r²SCAN+rVV10 run on BaGa2As2(121) surface [P2_1/c, No. 14] finished: ionization energy = 3.9 eV
r²SCAN+rVV10 run on Sr3Al2P4(101) surface [C2/c, No. 15] finished: ionization energy = 3.9 eV
r2SCAN run on KZnInSe3(130) surface [Cmcm, No. 63] finished: ionization energy = 5.3 eV
r2SCAN run on Ba3Rh(CN)3(10-10) surface [P6_3/m, No. 176] finished: ionization energy = 1.8 eV
r2SCAN run on CsTl3Se2 [C2/m], (001) surface finished: ionization energy = 3.9 eV
r2SCAN run on AgTaO3(01-15) surface [R-3c, No. 167] finished: ionization energy = 6.1 eV
r2SCAN run on NaBC4N4 [Fd-3m], (111) surface finished: ionization energy = 8.6 eV
r2SCAN run on CdGa4As4S [R3m], (11-20) surface finished: ionization energy = 5.3 eV
r²SCAN+rVV10 run on In3GaP4(102) surface [I-42m, No. 121] finished: ionization energy = 5.5 eV
r²SCAN+rVV10 run on Ag2HgGeSe4 [I-42m], (001) surface finished: ionization energy = 5.3 eV
r2SCAN run on Sr3Ta6Si4O26(0001) surface [P-62m, No. 189] finished: ionization energy = 5.8 eV
r2SCAN run on Cd2Ru2O7(110) surface [Fd-3m, No. 227] finished: ionization energy = 5.9 eV
r²SCAN+rVV10 run on AuAlS2(10-10) surface [P6_3/mmc, No. 194] finished: ionization energy = 6.3 eV
r2SCAN run on IrTaO4(100) surface [I4_1md, No. 109] finished: ionization energy = 5.8 eV
r²SCAN+rVV10 run on Ag2ZnSiTe4(102) surface [I-42m, No. 121] finished: ionization energy = 5.3 eV
r2SCAN run on GeSi3O8(10-10) surface [P3_221, No. 154] finished: ionization energy = 8.1 eV
r²SCAN+rVV10 run on BiIn3S6(10-1) surface [P2_1/m, No. 11] finished: ionization energy = 6.3 eV
r²SCAN+U+rVV10 run on CuV(PO4)2(010) surface [P2_1/m, No. 11] finished: ionization energy = 7.6 eV
r2SCAN run on Zn2TaN3(100) surface [Cmc2_1, No. 36] finished: ionization energy = 5.8 eV
r²SCAN+rVV10 run on AgCd2AlS4(110) surface [Pmn2_1, No. 31] finished: ionization energy = 6.2 eV
r2SCAN run on Na2CN2(010) surface [C2/m, No. 12] finished: ionization energy = 4.6 eV
r2SCAN run on RbNbOI4(100) surface [C2, No. 5] finished: ionization energy = 6.4 eV
r2SCAN run on elpasolite Rb2NaYF6(100) surface [Fm-3m, No. 225] finished: ionization energy = 7.2 eV
r²SCAN+rVV10 run on α-NaFeO2-type SrHfN2(10-14) surface finished: ionization energy = 3.0 eV
r2SCAN run on Na3VO4(110) surface [Pmn2_1, No. 31] finished: ionization energy = 5.1 eV
r²SCAN+rVV10 run on HfSe5(010) surface [Cmcm, No. 63] finished: ionization energy = 5.3 eV
r2SCAN run on Zn4Se3S(102) surface [I-42m, No. 121] finished: ionization energy = 6.0 eV
r2SCAN run on ScAlCO [P63mc], (10-10) surface finished: ionization energy = 4.1 eV
r2SCAN run on CuPt-type InGaP2(11-20) surface finished: ionization energy = 5.4 eV
r²SCAN+rVV10 run on LiSi2N3 [Cmc21], (110) surface finished: ionization energy = 5.7 eV
r2SCAN run on monoclinic Gd2O3(20-1) surface [C2/m, No. 12] finished: ionization energy = 6.1 eV
r2SCAN run on K2UO4 [I4/mmm], (001) surface finished: ionization energy = 4.2 eV